Formula; Space group; Case; Theory; E_surf [J m⁻²]
ScTi intermetallic; P-6m2; (20-23)-oriented surface; r2SCAN; 1.46